GeNiPdSi (Pmn2₁), +4.5% biaxial strain in the (001) plane | TPSS | density of states within about 0.2 eV of the Fermi level: 0.281 states/eV per atom | energy relative to the unstrained cell: 33.50 meV/atom | mean in-plane stress, positive in tension: 7.266 GPa